Formula	Symmetry	Theory	Remark	Energy of mixing from CaGe2O5 and BaGe2O5 in the P-1 structure [meV/atom]
ordered Ba0.5Ca0.5Ge2O5	P1	vdW-DF3-opt2	doubtful: it includes the strain energy of another functional's geometry	12.54